First-principles data

HSE06 ΔSCF on r2SCAN+rVV10 geometries run on non-crystalline SiO2 carrying 4.1 fluorine atoms per nm² of surface, Si atom (bonded to 3 O and C) of intact adsorbed (3-aminopropyl)triethoxysilane, coverage 0.69 per nm² (remark: not checked against measurements; one small patch, and a learned potential made the glass; the surface is metastable, as it has a lower form) finished: core-level Si 2p3/2 binding-energy shift (relative to Si bonded to 3 O and C in gaseous APTES) = 0.73 eV
r2SCAN ΔSCF on r2SCAN+rVV10 geometries run on bare Ir(111), Si atom (in a molecule with no bond to the surface; bonded to N and 3 C; one of 2 alike) of intact adsorbed SiMe3(NHSiMe3), coverage 0.98 per nm² (remark: not checked against measurements; at best metastable, as a reacted form is lower) finished: core-level Si 2p3/2 binding-energy shift (relative to Si bonded to N and 3 C in gaseous SiMe3(NHSiMe3), after adding the adsorbate-free surface's work function) = -0.61 eV, initial-state part of the Si 2p3/2 shift (relative to Si bonded to N and 3 C in gaseous SiMe3(NHSiMe3), after adding the adsorbate-free surface's work function) = 0.83 eV, final-state (screening) part of the Si 2p3/2 shift (relative to Si bonded to N and 3 C in gaseous SiMe3(NHSiMe3), after adding the adsorbate-free surface's work function) = -1.44 eV